Calculated properties

According to PBEsol, ordered CdS0.5Se0.5 (R-3m) (remark: without LO-TO splitting) has an ω_max(Γ) of 217 1/cm.